Simulation summary

Q: What does r2SCAN give for Cu3O5B (space group P2_1/c)?
A: The electron effective mass for density of states calculations is 3.2 m_0, the effective DOS N_c (T = 300 K) is 1.4e+20 cm^-3, the energy separation to the next conduction band of the same spin is 0.14 eV, the hole effective mass is 2.3 m_0, the DOS effective mass m*_DOS (holes) is 3.3 m_0 and the effective density of states in the valence band at room temperature is 1.5e+20 cm^-3.

Task: estimate the r2SCAN result for lithium actinium neptunium fluoride (Li2AcNpF8) (space group I-4).
Answer: formation enthalpy -3.92 eV/atom

Q: What does r2SCAN+U shifted to the HSE06 gap give for VBaOF4 (space group Fdd2)?
A: The refractive index for 589 nm light polarised parallel to the a-axis is 1.73, the n_b(589 nm) is 1.65 and the n_c(589 nm) is 1.62.

Task: estimate the r2SCAN result for intermetallic PtGaAl4 (space group I4_1/amd).
Answer: interband part of Im ε(ω) at a photon energy of 0.5 eV 47, interband part of Im ε(ω) at a photon energy of 0.75 eV 16, interband part of Im ε(ω) at a photon energy of 1 eV 8.7, interband part of Im ε(ω) at a photon energy of 1.25 eV 6.0, interband part of Im ε(ω) at a photon energy of 1.5 eV 6.9 and interband part of Im ε(ω) at a photon energy of 2 eV 14